When a sheet of Sn2Ge2Se5S3 is calculated with PBE+D3+SOC (remark: doubtful: it includes the strain energy of another functional's geometry), the E_mix (reference: SnGeSe4 and SnGeS4 sheets of the same type) is -0.163 meV/atom.